{"compound": "CO2 adsorbed on η2-CuAl(001) terminated by Al and Cu (axes b < c < a)", "method": "rev-vdW-DF2", "shortest bond from adsorbate O to surface Al [Å]": 1.87, "shortest bond from adsorbate C to surface Al [Å]": 2.07, "O-C bond length within the adsorbate [Å]": 1.30}